Simulation summary

indium gallium zinc oxide (R3m, #160), point defect Mg_Zn, ordered structure, neutral defect, directionally averaged by HSE06 (partly with r2SCAN force constants) + T-matrix and Boltzmann transport (remark: the same calculation in r2SCAN missed its lab check; the real, disordered material conducts heat much less well) => threshold defect concentration (lowering the lattice thermal conductivity at 300 K by 10%) 2.2e+20 cm⁻³